First-principles data

the intermediate in the aqueous cleavage of the Zr-N bond of ZrF3-NH2 (a cluster model of the oxidised surface of a nitride of Zr) by HF, 3 further explicit waters, etchant at 1 mol/L, a path on which the metal first binds the new group; at this point: with the bond whole and a new group other than water on the metal | B3LYP-D4/C-PCM | Zr-N bond distance (bond to the leaving group): 2.380 angstrom | Zr–O bond distance (new bond): 2.244 angstrom | angle between the newly formed bond and the leaving-group bond: 83 degrees